First-principles data

We ran TPSS on a neutral Pt-on-Zr antisite in ZrPtSi [Pnma] (24-atom cell, from the pure elements) (remark: doubtful: it includes the strain energy of another functional's geometry) and found that its E_f is 2.78 eV.
We ran DFT (r2SCAN) on a neutral germanium vacancy defect (Vac_{Ge}) (site 1 of 2) in Pt2Ge [P31m, no. 157] (27-atom host supercell) and found that its density of states N(E) averaged over approximately E_F ± 0.4 eV is 0.369 states/eV per atom.
We ran PBE+D3(BJ) on Bi2Sb2Se3Te3 [C2/m, no. 12] and found that its cell parameter a is 19.49 Å, its unit-cell parameter b is 4.209 Å, its c-axis length is 7.294 Å, its density ρ is 7.165 g/cm³, its mean nearest-neighbour distance is 2.901 Å and its interaxial angle β in the conventional cell is 97.06 deg.
We ran DFT (r2SCAN) on neutral indium on the gallium site (In_{Ga}) in LuIn2GaO6 [R3, no. 146] (relative to the pure elements, supercell of 40 atoms) and found that its E_f is 0.61 eV.
When a two-dimensional structure of Ge2TeSSe2 is calculated with DFT (PBE), the electron work function is 5.26 eV.
When a two-dimensional structure of alpha-germanium(II) selenide (layer count 1) is calculated with DFT (PBEsol) (remark: doubtful: it includes the strain energy of another functional's geometry), the formation energy per atom is -0.16 eV atom⁻¹.
We ran DFT (PBEsol) on ordered Al1.5Ga0.5O3 [Cm, no. 8] and found that its density ρ is 4.195 g/cm³, its mean nearest-neighbour distance is 1.801 Å, its cell parameter a is 11.96 Å, its unit-cell parameter b is 2.960 Å, its c-axis length is 5.681 Å and its interaxial angle β in the conventional cell is 103.8 deg.
When a (100) surface slab of manganese monophosphide (~8 Å thick, outermost P replaced by B) is calculated with DFT (PBE), the net spin moment is 0.85 μB per atom.
When Co2HfSi2 (100) [I4/mmm, no. 139] (thickness t = 7.5 Å) is calculated with PET-MAD-S 1.6 (machine-learned potential), the surface energy is 2.86 J/m2.
We ran DFT (r2SCAN) on B1 lead monoselenide (001) (thickness t = 12.4 Å) and found that its IP is 4.69 eV.
When ScZn2 [I41/amd, no. 141] is calculated with PET-OMat-S (machine-learned potential), the cell volume per atom is 17.3 Å³/atom.
When Hg2AsI (11-20) [R3m, no. 160] (thickness t = 6.7 Å) is calculated with DFT-LDA, the mean nearest-neighbour distance is 2.564 Å, the film thickness t from the outermost nuclear positions is 5.004 Å and the minimum nearest-neighbour distance is 2.473 Å.
When KAgSiO3 [C2/c, no. 15] is calculated with DFT (PBEsol), the formation energy per atom is -1.82 eV atom⁻¹.
When AuCd-type MoPt (001) (thickness t = 4.9 Å) is calculated with DFT-LDA, the calculated bandgap energy is 0.00 eV.
When the (11-20) surface of Ge5SiC2 [P3m1] (9.0 Å film) is calculated with DFT (PBE), the IP is 4.51 eV.
We ran MS2 on a (110) surface slab of elemental tantalum (~9 Å thick, outermost Ta replaced by Ti) (remark: doubtful) and found that its electron work function is 3.91 eV.